Computed values

According to r2SCAN+rVV10, a vacuum-separated Hf0.5Zr0.5O2 (010) slab containing 4 cation planes and constructed from the non-centrosymmetric orthorhombic structure (space group Pca2_1) (polar axis along c, alternating Hf and Zr planes, 2 H2O adsorbed per 27 Å² surface cell on each side) (remark: not checked against measurements) has an excess energy over the bulk monoclinic (P21/c) polymorph and free H2O molecules at 0 K of -17.8 meV per cation.